According to GGA-PBEsol, the band of the antisymmetric Si-H stretch of SiH3 bonded to Ge (2 modes per cell) at the reacting site after the step SiH3CH3(g) → SiH3* + CH3* (at neighbouring atoms of two dimers in one row (bare Ge and bare Ge)) on (001) face of silicon (2×1 structure, rest of the surface covered with H) (slab model with a cell area of 2.4 nm²) (remark: the product may have lower forms) has an intensity-weighted average harmonic wavenumber of 2147 cm⁻¹.